Calculated properties

compound, system, method, remark, result
bare m-HfO2(-111) surface, "etch step CF3I(g) → CF3 (on 1 Hf and 1 O) + I (on 2 Hf) (CF3I breaking its C-I bond), in-plane supercell area: 1.31 nm2", rev-vdW-DF2//r2SCAN+rVV10, not checked against measurements, adsorption energy before reaction (negative if bound) -0.55 eV; reaction energy (from the separated reactants to the product) -2.49 eV
InP(110) surface without adsorbates, "reaction Ga(C2H5)3(g) → Ga(C2H5)2* + C2H5* (dissociative adsorption; Ga(C2H5)2 goes to the P atom and C2H5 to the In atom) at two top atoms that surface each other across a trough (bare In and bare P), 1.47 nm² simulation cell", ωB97M-V//r2SCAN+rVV10, not checked against measurements, adsorption energy before reaction (negative if bound) -1.52 eV; reaction energy (from the separated reactants to the product) -1.42 eV
4H-SiC (000-1) surface with the remaining sites H-covered, "reaction SiH3Cl(g) → SiH3* + Cl* (dissociative adsorption) at two neighbouring top atoms (bare C and bare C), 0.98 nm² simulation cell", HSE06-D3(BJ)//r2SCAN+rVV10, not checked against measurements, adsorption energy before reaction (negative if bound) -0.46 eV; reaction energy (from the separated reactants to the product) -3.18 eV
"Ge(100)-(2×1), with one H on each dimer atom", "etch step (*Ge)2(*GeH)GeH + NH3(g) → (*Ge)2GeH(NH2) + *GeH2 (NH3 breaking the Ge-Ge dimer bond), 1.28 nm² cell", HSE06-D3(BJ)//r2SCAN+rVV10 with a ωB97M-V cluster correction, not checked against measurements, adsorption energy before reaction (negative if bound) -0.22 eV; reaction energy (from the separated reactants to the product) 0.27 eV
α-cristobalite SiO2(101) with 4.9 single silanols per nm², "etch step (*O)3SiH + HF(g) → (*O)3SiF + H2(g) (HF replacing H), 1.63 nm² cell", HSE06-D3(BJ)//r2SCAN+rVV10 with a ωB97M-V cluster correction, not checked against measurements, "adsorption energy before reaction (negative if bound) -0.64 eV; reaction energy (from the separated reactants to the separated products) -1.38 eV; reaction energy (from the separated reactants to the adsorbed products, before desorption) -1.46 eV; desorption energy of the gaseous product 0.08 eV"
Si(001)-(2×1):H, "reaction SnCl2(g) + H* → SnHCl2* (insertion in a surface bond) at a surface Ge atom next to Si, computational cell spanning 2.36 nm^2", HSE06-D3(BJ)//r2SCAN+rVV10 with a CCSD(T) cluster correction, not checked against measurements, adsorption energy before reaction (negative if bound) -0.70 eV; reaction energy (from the separated reactants to the product) -0.75 eV
clean Si(111)-2×2 with adatoms, "reaction H2O(g) → OH* + H* (dissociative adsorption; OH goes to the Si adatom and H to the Si rest atom) at an adatom and the nearest rest atom (bare Si and bare Si), computational cell spanning 1.54 nm^2", RPBE//r2SCAN+rVV10, not checked against measurements, adsorption energy before reaction (negative if bound) -0.09 eV; reaction energy (from the separated reactants to the product) -2.03 eV
β-Si3N4(0001) with 6.0 × 10¹⁴ OH/cm² and 6.0 × 10¹⁴ NH/cm², "etch step (*N)2(*NH)SiF + H2O(g) → (*N)2SiF(OH)···*NH2 (H2O adding across the Si-N back bond (to *NH)), lateral cell size: 1.50 nm²", HSE06-D3(BJ)//r2SCAN+rVV10, "not checked against measurements; the surface is metastable, as it has a lower form", adsorption energy before reaction (negative if bound) -0.55 eV; reaction energy (from the separated reactants to the product) 0.67 eV
adsorbate-free amorphous InGaZnO4, "reaction AlMe3 → AlMe2* + Me* (dissociative adsorption), computational cell spanning 1.16 nm^2", r2SCAN+rVV10, not checked against measurements; one patch of a glass that a learned potential made, "adsorption energy before reaction (negative if bound) -2.53 eV; reaction energy (from the separated reactants to the product) -3.40 eV; reaction energy (from the separated reactants to the product, at the best site found) -4.03 eV"
bare Si(001)-2×1 surface with one Sb atom buried just below the reaction site, "reaction SiH4(g) → SiH3* + H* (dissociative adsorption) at the two atoms of one dimer (bare Si and bare Si), 2.36 nm² simulation cell", RPBE//r2SCAN+rVV10, not checked against measurements, adsorption energy before reaction (negative if bound) 0.05 eV; reaction energy (from the separated reactants to the product) -1.45 eV
hydroxylated monoclinic ZrO2(-111) with 4.5 bridging OH/nm², "reaction O-Zr(NMe2)3* + H2O → O-Zr(NMe2)2(OH)* + HNMe2 (co-reactant's ligand exchange; following O-H* + Zr(NMe2)4 → O-Zr(NMe2)3* + HNMe2; the grafted Zr is bonded to two O of the surface), 1.33 nm² simulation cell", rev-vdW-DF2//r2SCAN+rVV10, not checked against measurements, "adsorption energy before reaction (negative if bound) -1.10 eV; reaction energy (from the separated reactants to the separated products) -0.68 eV; reaction energy (from the separated reactants to the separated products, at the best site found) -0.81 eV; reaction energy (from the separated reactants to the adsorbed products, before desorption) -0.81 eV; desorption energy of the gaseous product 0.13 eV"
fluorinated w-ZnO(10-10) (11.9 F/nm²), "ligand transfer F* + SiCl(CH3)3 → Cl* + SiF(CH3)3, which hands Cl to a top Zn atom (originally bonded to 4 F and 1 O), in-plane supercell area: 1.34 nm2", HSE06-D3(BJ)//r2SCAN+rVV10, "not checked against measurements; the surface is metastable, as it has a lower form", "adsorption energy before reaction (negative if bound) -0.66 eV; reaction energy (from the separated reactants to the separated products) -0.95 eV; reaction energy (from the separated reactants to the adsorbed products, before desorption) -1.08 eV; desorption energy of the gaseous product 0.13 eV"
hydroxylated alpha-Al2O3 (0001) surface with 15.3 bridging OH groups per square nanometre, "reaction O-HfCl3* + H2O → O-HfCl2(OH)* + HCl (co-reactant's ligand exchange; following O-H* + HfCl4 → O-HfCl3* + HCl; the grafted Hf is bonded to one O and two OH of the surface), 1.37 nm² simulation cell", r2SCAN+rVV10, not checked against measurements, "adsorption energy before reaction (negative if bound) -0.78 eV; reaction energy (from the separated reactants to the separated products) 0.39 eV; reaction energy (from the separated reactants to the adsorbed products, before desorption) -0.17 eV; desorption energy of the gaseous product 0.56 eV"
"(100) crystal plane of beta-phase ZrF4, as a surface", "ligand transfer F* + AlH(CH3)2 → H* + AlF(CH3)2, which hands H to a top Zr atom (originally bonded to 6 F), in-plane supercell area: 1.54 nm2", r2SCAN+rVV10, not checked against measurements, "adsorption energy before reaction (negative if bound) -1.84 eV; reaction energy (from the separated reactants to the separated products) 0.51 eV; reaction energy (from the separated reactants to the adsorbed products, before desorption) -1.57 eV; desorption energy of the gaseous product 2.09 eV"
GaN(0001) with H background coverage around the reaction site, "reaction NH3(g) + CH3* → NH2* + CH4(g) (exchange with a surface group; the molecule's H atom bonds to the surface group's C atom, and the rest of the molecule stays on the surface) at a surface Ga atom, θ_H = 0.75 ML, neighbouring Ga site occupied by H, cell area 1.05 nm²", ωB97M-V//r2SCAN+rVV10, not checked against measurements, "adsorption energy before reaction (negative if bound) -1.98 eV; reaction energy (from the separated reactants to the separated products) -0.68 eV; reaction energy (from the separated reactants to the adsorbed products, before desorption) -0.67 eV"
LaF3(0001) surface, "ligand transfer F* + SiBr4 → Br* + SiFBr3, which hands Br to a top La atom (originally bonded to 9 F), in-plane supercell area: 1.33 nm2", RPBE//r2SCAN+rVV10, not checked against measurements, "adsorption energy before reaction (negative if bound) 0.34 eV; reaction energy (from the separated reactants to the separated products) -0.41 eV; reaction energy (from the separated reactants to the adsorbed products, before desorption) -0.06 eV; desorption energy of the gaseous product -0.35 eV"